DFT-PBEsol run on ordered Ge0.8Sn0.2 (No. 12) finished: density of states within about 0.2 eV of the Fermi level = 0.042 states/eV per atom
DFT-r2SCAN run on Ti3In (No. 123) finished: density = 5.868 g/cm³, mean distance to the nearest neighbour = 2.900 Å, lattice constant a = 2.910 Å, lattice constant c = 8.638 Å, mean distance from the Ti site to its 14 nearest neighbours = 3.106 Å
r2SCAN+rVV10 run on GeSe2 (No. 166) (remark: doubtful: it relaxed to a cell whose proportions differ from the given one's by over 8%; without LO-TO splitting) finished: highest zone-center phonon frequency = 291 cm-1
PET-OMat-S+D3(BJ) (machine-learned potential) run on GaPSe4 (No. 112) (remark: doubtful: it relaxed to a cell whose proportions differ from the given one's by over 8%) finished: formation energy = -0.24 eV/atom
DFT-r2SCAN run on MgCd3As8 (C222) finished: longitudinal speed of sound in a polycrystal = 3.723 km/s, transverse speed of sound in a polycrystal = 2.021 km/s, elastic Debye temperature = 229.1 K
MACE-MPA-0 (machine-learned potential) run on MnCdSe2 (No. 166), lattice parameters set to MnHgSe2 values (remark: without LO-TO splitting) finished: highest zone-center phonon frequency = 259 cm-1
DFT-r2SCAN run on Cu3TaS3Te (No. 160) finished: lowest optical phonon at the zone centre (negative if imaginary) = 79.47 cm⁻¹
SCAN+rVV10 run on wurtzite BeTe (No. 186), biaxial ε_∥ = -1.2%, (0001) plane finished: volume = 21.9 Å³/atom
DFT-r2SCAN run on In3AlAs4 (P3m1), +1.5% biaxial strain in the (0001) plane finished: volume = 27.6 Å³/atom
TPSS run on MgBeSnPbP2As2 (No. 1) finished: volume = 24.6 Å³/atom
DFT-r2SCAN run on VPt (No. 123), biaxial ε_∥ = +1%, (001) plane finished: strain normal to the (001) plane = -0.653 %
DFT-HSE06 run on HfAl3 (No. 221), pressurized to 12 GPa finished: volume = 15.4 Å³/atom
DFT-r2SCAN run on RuCo5 (P-62m) (remark: doubtful) finished: volume = 11.3 Å³/atom
DFT-r2SCAN run on La2Fe2AlSiC (No. 8) finished: formation energy = -0.36 eV/atom
rVV10 run on ScCl2Br (No. 12) finished: calculated band gap = 3.01 eV
SevenNet-l3i5 (machine-learned potential) run on MgLa2 (No. 63), biaxial ε_∥ = -1%, (001) plane (remark: without LO-TO splitting) finished: highest zone-center phonon frequency = 180 cm-1
DFT-r2SCAN run on Ir2Pt (No. 71) finished: density = 21.94 g/cm³, mean distance to the nearest neighbour = 2.718 Å, lattice constant a = 2.757 Å, lattice constant b = 3.867 Å, lattice constant c = 8.227 Å, mean distance from the Pt site to its 12 nearest neighbours = 2.749 Å
DFT-PBEsol run on ZrGeO4 (No. 109) finished: mean electronic relative permittivity = 5.055, long-wavelength refractive index (mean over directions) = 2.248
r2SCAN+rVV10 run on La2NiSi3 (No. 25) finished: formation energy = -0.84 eV/atom
DFT-PBEsol run on RbZnP (No. 194) finished: hole mass (harmonic mean over directions) = 0.179 m_e, shear modulus (Hill average) = 27.58 GPa, Young's modulus (Hill average) = 67.21 GPa, elastic constant C11 = 111.6 GPa, elastic constant C12 = 31.41 GPa
rVV10 run on Ga2Te5 (Cmc21) finished: mean electron effective mass = 0.21 m_e
PET-OMat-S (machine-learned potential) run on TaWMoAs3 (R3) finished: volume = 16.8 Å³/atom
DFT-r2SCAN run on Ca3N2 (P63/mmc) finished: calculated band gap = 1.09 eV; vs experiment: Ca3N2 (α, anti-bixbyite, Ia-3): band gap = 1.55 eV
DFT-HSE06 run on ordered Na0.5Li1.5BF5 (No. 12), (001) in-plane biaxial strain of +1%, no out-of-plane cell relaxation finished: calculated band gap = 9.48 eV